Within GGA-PBEsol, the lanthanum palladium antimonide LaPdSb [F4̄3m, no. 216] is found to have an electron effective mass of 0.42 mₑ.
the magnesium gold fluoride MgAu₂F₈ [C2/m, no. 12] was studied in LDA, where its electron effective mass equals 1.17 mₑ.
AgLi2LaP2 [P-3m1] was studied in MGGAC, where its electron effective mass equals 0.27 mₑ.
HLiSZn [R3̄m, no. 166] was studied in r²SCAN+D3(BJ)-ATM+SOC, where its electron effective mass equals 0.73 mₑ.